First-principles data

Ge<sub>2</sub>SeTe (space group Pmn2<sub>1</sub>, No. 31)
functional: HSEsol
computed E<sub>g</sub>^dir: 1.000 eV

Bi<sub>4</sub>P<sub>2</sub>Se<sub>3</sub> (space group P-3m1, No. 164)
functional: HSE12
computed E<sub>g</sub>^dir: 0.853 eV

Sn₂Ge₂SeSTe₂ (space group Pm, No. 6), at p = 1 GPa
functional: PBE0
remark: doubtful: the k-points may have missed a band edge, or a crossing of bands
computed E<sub>g</sub>^dir: 1.091 eV

Hg<sub>2</sub>MgSeTe<sub>2</sub> (space group P3m1, No. 156)
functional: HSE06
computed E<sub>g</sub>^dir: 0.587 eV

chalcopyrite AgAlTe<sub>2</sub>
functional: GGA-PBEsol
computed E<sub>g</sub>^dir: 1.095 eV
lab value: band gap = 2.2 eV (chalcopyrite)

Sc<sub>2</sub>SnGeSb<sub>2</sub>Te<sub>8</sub> (space group Pm, No. 6)
functional: CAM-B3LYP
computed E<sub>g</sub>^dir: 2.410 eV

CsHgAlP<sub>2</sub> (space group C2/m, No. 12)
functional: HSEsol
computed E<sub>g</sub>^dir: 1.226 eV

MgZn<sub>2</sub>SeTe<sub>2</sub> (space group P3m1, No. 156)
functional: HSE06
computed E<sub>g</sub>^dir: 1.498 eV
m<sub>h</sub>* (harmonic average over directions): 0.332 mₑ

SrCu<sub>2</sub>O<sub>2</sub> (space group I4<sub>1</sub>/amd, No. 141), +2% biaxial strain in the (001) plane
functional: rSCAN
computed E<sub>g</sub>^dir: 2.165 eV
lab value: unstrained SrCu2O2 (tetragonal, I41/amd): band gap = 3.3 eV (direct)

C<sub>12</sub>H<sub>6</sub>N<sub>2</sub>O<sub>2</sub>S<sub>2</sub> (space group P2<sub>1</sub>/c, No. 14), at 2 GPa
functional: r2SCAN0
computed E<sub>g</sub>^dir: 2.290 eV

GaAlSe<sub>3</sub> (space group Cmc2<sub>1</sub>, No. 36), -1% uniaxial strain along [001]
functional: DD-RSH-CAM
computed E<sub>g</sub>^dir: 2.140 eV

C<sub>10</sub>H<sub>12</sub>N<sub>2</sub>O<sub>8</sub>S<sub>2</sub> (space group P-1, No. 2)
functional: r2SCANh
computed E<sub>g</sub>^dir: 4.880 eV